DFT results

compound & symmetry & case & method & remark & highest-frequency Γ mode without LO–TO splitting [1/cm] \\
\hline
Ag2CdGeTe4 & I-42m, tetragonal & - & DFT (PBEsol) & without LO-TO splitting & 217 \\
ordered Cd0.6Zn0.4Se0.4Te0.6 & R3m, rhombohedral & +0.75% biaxial strain in the (0001) plane & DFT (r2SCAN) & without LO-TO splitting & 216 \\
TaZnGaSi & I-4m2, tetragonal & - & hybrid DFT (HSE06) & without LO-TO splitting & 323 \\
Ba2ZrSnO6 & Fm-3m, cubic & - & DFT (r2SCAN) & without LO-TO splitting & 778 \\
MoPt2-type VNi2 & - & +0.8% biaxial strain in the (010) plane & DFT (r2SCAN) & without LO-TO splitting & 276 \\
LiInSSe & I212121, orthorhombic & - & DFT (r2SCAN) & without LO-TO splitting & 356 \\
YHf2N3 & P-3m1, trigonal & - & DFT (PBEsol) & without LO-TO splitting & 534 \\
Ba5SrS2Se4 & C2/m, monoclinic & - & hybrid DFT (HSE06) & without LO-TO splitting & 212 \\
Cu2ZnSiS2Te2 & C2, monoclinic & +0.75% biaxial strain in the (001) plane & PET-MAD-S 1.6 (machine-learned potential) & without LO-TO splitting & 435 \\
PtSnSb & Pmn21 & - & DFT (PBEsol) & without LO-TO splitting & 191 \\
GaAl2N2P & Cm, monoclinic & +1.2% biaxial strain in the (100) plane & DFT (PBEsol) & without LO-TO splitting & 663 \\
Ga4P3Bi & P-43m, cubic & - & DFT (r2SCAN) & without LO-TO splitting & 331 \\
Ba3Sc4O9 & R-3 & - & DFT (PBEsol) & without LO-TO splitting & 717 \\
MgHg2MnTe4 & P-4m2 & - & PET-OMat-S (machine-learned potential) & not the ground state; without LO-TO splitting & 252 \\
Ba3LaO4 & C2/m, monoclinic & - & HISS & without LO-TO splitting & 376 \\
Mo2N & P-31m, trigonal & on the lattice of V2N & DFT (r2SCAN) & without LO-TO splitting & 816 \\